Simulation summary

Compound & System & Method & max. S restoring force [eV/Å] & Vertical distance risen by S at the point of strongest force [Å] & Polar emission angle as the S comes clear of the surface [°] & in-plane E$_k$ of the S recoil as it escapes the surface [eV] & Substrate kinetic energy as the sulfur atom escapes from the surface [eV] & Maximum atomic displacement in the slab as the S atom clears the surface [Å] \\
\hline
(110)-oriented molybdenum with 3.6 × 10¹⁴ sulfur atoms/cm² added to its bare surface & recoil ejection of S from the surface, outermost S atom with 4 S-Mo bonds to the surface, 7.057 eV recoil along the outward surface normal, 0.84 nm² cell, 0 K, single trajectory & r2SCAN molecular dynamics & 4.23 & 0.80 & 0 & 0.00 & 0.13 & 0.20 \\